Calculated properties

PET-OMat-S (machine-learned potential) gives Ca5NbO6 (space group #12) a lowest zone-center optical phonon frequency (negative if imaginary) of 153.3 cm-1.
PET-OMAD-S (machine-learned potential) predicts that TaAlSi (space group #43) has a lowest zone-center optical phonon frequency (negative if imaginary) of 87.39 cm-1.
DFT-r2SCAN predicts that HfZr2Ru3 (space group #123) has a lowest zone-center optical phonon frequency (negative if imaginary) of 80.15 cm-1.
MACE-MPA-0 (machine-learned potential) gives SrAg2SiSTe3 (space group #8) (in the BaAg2SiSTe3 lattice) a lowest zone-center optical phonon frequency (negative if imaginary) of 18.05 cm-1.
MACE-MPA-0 (machine-learned potential) predicts that Y3HfZn4 (space group #123) has a lowest zone-center optical phonon frequency (negative if imaginary) of 47.87 cm-1.
DFT-r2SCAN gives La2HfZrO7 (space group #8) (5 GPa) a lowest zone-center optical phonon frequency (negative if imaginary) of 99.91 cm-1, an average ε_∞ of 4.808 and a polarization-averaged long-wavelength refractive index of 2.193.
DFT-r2SCAN predicts that TaAlPt3 (space group Cmcm) (on the lattice of TaAlRu3) has a lowest zone-center optical phonon frequency (negative if imaginary) of 26.59 cm-1.
B3LYP predicts that CdTiWO6 (space group P312) has a lowest zone-center optical phonon frequency (negative if imaginary) of -123.8 cm-1.
DFT-PBEsol gives Ba6S5 (space group C2/m) a lowest zone-center optical phonon frequency (negative if imaginary) of 66.64 cm-1.
optB88-vdW predicts that CoZn5 (space group R32) has a lowest zone-center optical phonon frequency (negative if imaginary) of 75.84 cm-1.
DFT-PBEsol gives YMoN3 (space group #63) a lowest zone-center optical phonon frequency (negative if imaginary) of 90.32 cm-1.
PET-MAD-S 1.6 (machine-learned potential) gives Nb2W2CN3 (space group #156) a lowest zone-center optical phonon frequency (negative if imaginary) of 98.27 cm-1.
PET-OMAD-S (machine-learned potential) predicts that Au5Cu3 (space group #123) has a lowest zone-center optical phonon frequency (negative if imaginary) of 32.99 cm-1.
PET-OMAD-S (machine-learned potential) gives BiTeS (space group #12) a lowest zone-center optical phonon frequency (negative if imaginary) of 33.31 cm-1.
PET-OMat-S (machine-learned potential) predicts that C15 HfV2 (space group #227) has a lowest zone-center optical phonon frequency (negative if imaginary) of 61.33 cm-1.
DFT-r2SCAN gives LaCdSi (space group #194) a lowest zone-center optical phonon frequency (negative if imaginary) of 61.31 cm-1.
rVV10 gives SnCl4 (space group I-42m) a lowest zone-center optical phonon frequency (negative if imaginary) of 65.83 cm-1.
DFT-PBEsol predicts that Ag2HgSiS3Se (space group #8) has a lowest zone-center optical phonon frequency (negative if imaginary) of 21.71 cm-1.
BEEF-vdW predicts that InBiO2 (space group P63/mmc) has a lowest zone-center optical phonon frequency (negative if imaginary) of 35.18 cm-1.
DFT-HSE06 predicts that AgSbF6 (space group R-3) has a lowest zone-center optical phonon frequency (negative if imaginary) of 34.72 cm-1.
MACE-MPA-0 (machine-learned potential) predicts that SrAu2SiSSe3 (space group P1) (on the lattice of SrAg2SiSSe3) has a lowest zone-center optical phonon frequency (negative if imaginary) of 28.02 cm-1.
HISS gives Hf2Zr2O (space group #164) a lowest zone-center optical phonon frequency (negative if imaginary) of 70.09 cm-1.
DFT-HSE06 gives ScBiSe3 (space group #11) a lowest zone-center optical phonon frequency (negative if imaginary) of 37.08 cm-1.
SevenNet-0 (machine-learned potential) gives TlInCl3 (space group R3) a lowest zone-center optical phonon frequency (negative if imaginary) of 24.71 cm-1.
GAM predicts that YGaAl2N4 (space group Pmm2) has a lowest zone-center optical phonon frequency (negative if imaginary) of 130.5 cm-1, an average ε_∞ of 5.677 and a polarization-averaged long-wavelength refractive index of 2.383.
HSE12 predicts that distrontium cuprate (space group #71) ((001) plane strained biaxially by +2.4%) has a lowest zone-center optical phonon frequency (negative if imaginary) of 114.5 cm-1.
DFT-PBEsol predicts that ZnPbP2 (space group #122) ((001)-plane biaxial strain: +3%, cell clamped out of plane) has a lowest zone-center optical phonon frequency (negative if imaginary) of 62.66 cm-1.
DFT-PBEsol gives Y3IrCu2Al3 (space group P-62m) a lowest zone-center optical phonon frequency (negative if imaginary) of 87.54 cm-1, a ρ_ph(300 K) in the ab plane of 127.6 micro-ohm cm, a c-axis electron-phonon resistivity at room temperature of 56.19 micro-ohm cm, a λ_e-ph of 0.913 and an electronic MFP λ_e (T = 300 K) of 2.359 nm.
Stillinger-Weber (force field) gives Cd4Hg2STe5 (space group P3m1) (-1% biaxial strain in the (0001) plane) a lowest zone-center optical phonon frequency (negative if imaginary) of 23.34 cm-1.
HSE06+D3 gives hafnium trisulfide (space group #11) (+1% axial strain in the [100] direction) a lowest zone-center optical phonon frequency (negative if imaginary) of 68.38 cm-1.
PBEsol0 gives ZnO (space group F-43m) (-2.4% uniaxial strain along [001]) a lowest zone-center optical phonon frequency (negative if imaginary) of 397.9 cm-1.
DFT-r2SCAN gives W2Ta3 (space group #12) a lowest zone-center optical phonon frequency (negative if imaginary) of 110.1 cm-1.